[band alignment (HSE06, as a correction to r2SCAN+rVV10)] Li2CdGeO4 in Pmn21, (010) surface: minimum band offset relative to InP (HSE06) = 1.00 eV, HSE06 valence band offset (hole barrier) from InP at the most stable surface = 1.77 eV, HSE06 CBO vs. InP at the lowest-energy facet = 1.00 eV
[band alignment (HSE06, as a correction to r2SCAN+rVV10)] (101)-oriented orthorhombic CoC2N4H2 surface in Pnnm (remark: the crystal distorts in a learned potential): minimum band offset relative to InP (HSE06) = 0.34 eV, HSE06 valence band offset (hole barrier) from InP at the most stable surface = 0.34 eV, HSE06 CBO vs. InP at the lowest-energy facet = 1.49 eV